Simulation summary

c-diindium trioxide, indium-site molybdenum adjacent to interstitial fluorine, charge +1, spin 1/2, on the In site with 6 O at a mean 2.19 Å, about C1 symmetry, nucleus: In with 6 O at 2.11 to 2.27 Å, 3.39 Å from the atom with the most spin by HSE06 (remark: the isotropic part lacks core polarization) -> principal ¹¹⁵In hyperfine value (smallest in size) 103 MHz, principal ¹¹⁵In hyperfine value (middle in size) 104 MHz, principal ¹¹⁵In hyperfine value (largest in size) 114 MHz